Simulation summary

monoclinic ZrO2 (space group P21/c), Ge on Zr's site next to Si on Zr's site by HSE06 (remark: some electrons of Ge_Zr–Si_Zr(-4) may be the host's own; some electrons of Si_Zr(-2) may be the host's own; a level of Ge_Zr–Si_Zr may be missing) → association energy (energy released on pairing) for Ge$_\text{Zr}^{-2}$ + Si$_\text{Zr}^{-2}$ → (Ge$_\text{Zr}$–Si$_\text{Zr}$)$^{-4}$ -0.28 eV
rhombohedral lanthanum aluminate (space group R$\bar{3}$c), Mg-Sr pair (Mg$_\text{Al}$–Sr$_\text{La}$) by PBE0 (remark: a level of Mg_Al–Sr_La may be missing) → association energy (energy released on pairing) for Mg$_\text{Al}^{-1}$ + Sr$_\text{La}^{-1}$ → (Mg$_\text{Al}$–Sr$_\text{La}$)$^{-2}$ -0.13 eV
quartz (silica) (space group P3$_{2}$21), Al-C pair (Al$_\text{Si}$–C$_\text{O}$) by PBE0 → association energy (energy released on pairing) for Al$_\text{Si}^{-1}$ + C$_\text{O}^{+2}$ → (Al$_\text{Si}$–C$_\text{O}$)$^{+1}$ 2.97 eV
θ-alumina, Si-vacancy pair (Si$_\text{Al}$–V$_\text{O}$) by HSE06 → association energy (energy released on pairing) for E$_{F}$ at midgap 0.35 eV, association energy (energy released on pairing) for neutral pair from neutral constituents 1.16 eV